First-principles data

We ran r2SCAN+rVV10 on HfCl4 adsorbed on a full inhibitor layer of phenylphosphonic acid (bound by PhPO3H2 → PC6H6O3* + ½ H2; 2.0 per nm²), less one molecule per cell, on bare W(110) (1.48 nm² cell) and found that its shortest Cl–W distance between the molecule and the surface (Cl in the molecule, W in the surface) is 2.58 Å, its shortest Hf–W distance between the molecule and the surface (Hf in the molecule, W in the surface) is 2.64 Å, its precursor Hf height above the top non-hydrogen atom of the undisturbed layer is -1.8 Å and its adsorbate net charge from Bader analysis is -0.75 e.